compound & symmetry & case & method & remark & result \\
\hline
Mg2SeI2 & #164 & - & rev-vdW-DF2 & - & electron band mass 0.37 m_e \\
CsGaSbH & #156 & - & PBEsol & - & electron band mass 0.06 m_e \\
FrNiH & Cmcm & - & r2SCAN & - & lattice parameter a 6.255 Å; cell length b 9.884 Å; cell length c 4.729 Å; density 6.424 g/cm^3; mean NN distance 2.126 Å \\
Ba2AlBiO6 & #225 & - & vdW-DF2 & - & lowest optical phonon frequency at Γ (imaginary shown as negative) 14.01 cm⁻¹ \\
AlInSSe2 & #9 & - & BEEF-vdW & - & hole eff. mass (directional harmonic avg.) 0.869 m_e; isotropic shear modulus μ (Hill approximation) 15.16 GPa; VRH Young's modulus 37.02 GPa; maximum phonon frequency at Γ (simulation cell) 474.2 cm⁻¹; formation energy referenced to the Cc phases of Al2SSe2 and In2SSe2 3.338 meV atom⁻¹; ν_VRH 0.221 \\
Y2Au2In & #65 & - & HSE06 & - & theoretical Eg 0.0 eV \\
V2Ag2C & #166 & - & HSE06 & - & heat of formation -0.2 eV atom⁻¹ \\
BaMn2Sb2 & #139 & uniaxially strained by +2% along [100] & PBEsol & not the ground state; without LO-TO splitting & highest optical phonon frequency at Γ 212 cm⁻¹ \\
Pt2Cu2AsPS4 & #8 & - & r2SCAN & - & lattice parameter a 15.76 Å; cell length b 3.726 Å; cell length c 5.805 Å; density 7.321 g/cm^3; mean NN distance 2.251 Å; β (conventional cell) 90.38 degrees \\
MgHf3N4 & Pm-3m & - & HSE06 & - & theoretical Eg 0.0 eV \\
MgCd2Zn2Se5 & #44 & - & MACE-MPA-0+D3(BJ) (machine-learned potential) & - & lowest optical phonon frequency at Γ (imaginary shown as negative) 28.76 cm⁻¹ \\
RbCd2BO3Br2 & R32 & - & r2SCAN & - & density 3.562 g/cm^3; mean NN distance 2.053 Å; lattice parameter a 5.271 Å; cell length c 30.74 Å; mean distance d_avg of the 3 nearest atoms from the Cd site 2.172 Å \\
SrCaAg2 & #38 & - & PBEsol & - & lowest optical phonon frequency at Γ (imaginary shown as negative) 75.49 cm⁻¹; total EPC strength λ 0.213; mean free path le of conduction electrons at 300 K 14.23 nm \\
NiCo2Si2 & P3m1 & - & PET-OMat-S (machine-learned potential) & without LO-TO splitting & highest optical phonon frequency at Γ 460 cm⁻¹ \\
BaCuSn3 & #107 & +1% isotropic strain within the (100) plane & r²SCAN+SOC & - & electronic density of states near the Fermi level (within about 0.2 eV) 0.239 states/eV per atom \\
BaSr3C8 & #5 & - & LDA & doubtful: the cell isn't fully relaxed & hole eff. mass (directional harmonic avg.) 3.663 m_e; formation energy referenced to the C2/c phases of BaC2 and SrC2 5.985 meV atom⁻¹ \\